DFT results

formula; symmetry; theory; result
CuAl2Se4; #111; r2SCAN meta-GGA; "field gradient Vzz (Cu) 1.26 ×10²¹ V/m²; field gradient's asymmetry (Cu) 0.00; quadrupole coupling size (Cu) 6.68 MHz; highest NQR line (Cu) 3.34 MHz; field gradient Vzz (Al) -0.26 ×10²¹ V/m²; field gradient's asymmetry (Al) 0.54"
ZrIrP; #62; r2SCAN meta-GGA; "sunlight absorbed by an opaque piece 48 %; daylight through a 10 nm film 18 %; width of hyperbolic range 0.00 eV; mean interband ε2 from 800 to 2500 nm 21"